Computed values

| formula | space group | system | theory | remark | result |
|---|---|---|---|---|---|
| PtSSe | P-3m1 | - | BEEF-vdW | doubtful: it relaxed to a cell whose proportions differ from the given one's by over 8% | computed E_gap 0.35 eV |
| cadmium(II) oxide | #225 | W(Cd) defect, 1 of 16 replaced | optB86b-vdW+U | - | DOS within ~0.4 eV of EF 0.199 states/eV per atom |
| Y12Ni6Sn | #204 | Ag(Ni) defect, 1 of 12 replaced | HISS | - | DOS within ~0.4 eV of EF 0.616 states/eV per atom |
| BaZrP2 | #166 | (11-20)-oriented surface, 3.9 Å thin film | r²SCAN+SOC | - | ionization potential 3.94 eV |
| ZnGaNO | #26 | Ga(Zn)× defect, pure-element reservoirs, 32-atom supercell | AM05 | doubtful: it includes the strain energy of another functional's geometry | energy of formation 0.46 eV |
| TiNi2CuAl2 | Amm2 | neutral Al vacancy (next to 4 Al, 2 Cu, 6 Ni and 2 Ti), 24-atom cell | r²SCAN+rVV10 | - | DOS within ~0.4 eV of EF 0.599 states/eV per atom |
| Mg2LaCd3 | #38 | - | r2SCAN | - | volumetric mass density 5.875 g cm⁻³; mean nearest-neighbor separation 3.043 angstrom; cell parameter a 4.921 angstrom; b 4.856 angstrom; c-axis lattice parameter 12.41 angstrom; avg. distance from La to its 14 NNs 3.444 angstrom |
| ordered NiZr0.875Ti0.125 | #139 | - | PBEsol | - | DOS within ~0.4 eV of EF 1.049 states/eV per atom; DOS spin polarization near EF 0.72 %; largest local spin magnetic moment μ_spin 0.689 μB; mixing energy relative to NiTi and NiZr in the I4/mmm structure 18.98 meV atom⁻¹ |
| K2Na2OBr2 | #139 | - | WC | doubtful | orientationally averaged effective hole mass (harmonic average) 1.473 m₀ |
| IrGa2O6 | - | (010) film, roughly 10 angstroms thick, using the ordered phase's crystallographic axes | LDA | - | DOS within ~0.2 eV of EF 0.542 states/eV per atom |
| Sc4SbBi3 | P2/c | Pb substituting for Sc (next to 5 Bi and 1 Sb), 6.25% Pb | PBEsol | - | DOS within ~0.4 eV of EF 0.251 states/eV per atom |
| Fe2CoPt9 | #123 | Pt(Fe)× defect, pure-element reservoirs, 48-atom supercell | PBEsol | not the ground state | energy of formation 0.46 eV |
| fergusonite gadolinium tantalate | #15 | Al(Ta) defect, 1 of 4 replaced | DSH | - | computed largest eigenvalue gap in the neighborhood of the Fermi level 3.630 eV; computed E_LUMO − E_HOMO 2.649 eV; total spin moment per cell 26 μB; largest local spin magnetic moment μ_spin 6.990 μB |
| Lu2MnSe4 | #141 | Ca(Lu) defect, 1 of 8 replaced | SevenNet-l3i5 (machine-learned potential) | - | energy of substitution 1.08 eV |
| CdHgSSe | P3m1 | - | PET-OMAD-S (machine-learned potential) | - | elastic modulus C44 12.36 GPa; VRH Poisson's ratio 0.378 |
| PtNi2 | #12 | (010)-oriented surface, 7.3 Å thin film | PBEsol | - | computed E_gap 0.00 eV |